DFT results

Calculations on the reaction O-H* + SiMe3(OEt) → O-SiMe2(OEt)* + CH4 (first ligand exchange) on hydroxylated (101) surface of α-cristobalite SiO2, 4.9 OH nm⁻², all single silanols (1.63 nm² surface cell) with ωB97M-V//r²SCAN+rVV10 (remark: not checked against measurements) yield an E_ads before reaction (negative = bound) of -0.87 eV, an E(separated products) − E(separated reactants) of -1.97 eV, a pre-desorption reaction energy, from separated reactants to adsorbed products of -2.16 eV and a product desorption energy of 0.19 eV. With HSE06-D3(BJ)//r²SCAN+rVV10 with a ωB97M-V cluster correction, we obtain for the reaction Ge2H6(g) → GeH3* + GeH3* (dissociative adsorption) at the two atoms of one dimer (bare Si and bare Si) on otherwise Cl-passivated Si(001)-2×1 surface (2.36 nm² surface cell) (remark: not checked against measurements) an E_ads before reaction (negative = bound) of -0.86 eV and a ΔE_rxn from the separated reactants to the product of -2.80 eV.